Simulation summary

Nb7Mo (space group P4/mmm), +0.75% biaxial strain in the (110) plane by r2SCAN -> density of states within about 0.2 eV of the Fermi level 1.270 states/eV per atom, energy relative to the unstrained cell 1.213 meV/atom, mean in-plane stress, positive in tension 1.107 GPa
Ge2Ni2Yb (space group I4/mmm), under uniaxial strain of +3% in the [001] direction, other dimensions fixed by WC -> density of states within about 0.2 eV of the Fermi level 1.525 states/eV per atom